According to PBEsol on HSE06 geometries, a pair made of a Ca-on-Al substitution and a Si-on-Al substitution in w-aluminum nitride (charge +1, spin 1/2, about C1 symmetry, nucleus: Al with 4 N at 1.86 to 1.90 Å, 1.9 Å from the atom with the most spin, the lower in isotropic coupling's size of 2 such) (remark: the isotropic part lacks core polarization) has a ²⁷Al Fermi contact coupling A_iso of -19.4 MHz and a ²⁷Al dipolar hyperfine coupling b (A∥ = a_iso + 2b) of 0.45 MHz.
At the r2SCAN on HSE06 geometries level, a pair made of a Hf-on-Al substitution and a vacancy on the O sublattice in theta-alumina (charge 0, spin 1/2, on the Al site with 6 O at a mean 1.93 Å and the O site with 3 Al at a mean 1.79 Å, about Cs symmetry, nucleus: Al with 6 O at 1.86 to 2.02 Å, 3.21 Å from the atom with the most spin, mean of 2 alike) (remark: the isotropic part lacks core polarization) shows a ²⁷Al Fermi contact coupling A_iso of 10.9 MHz and a ²⁷Al dipolar hyperfine coupling b (A∥ = a_iso + 2b) of 0.67 MHz.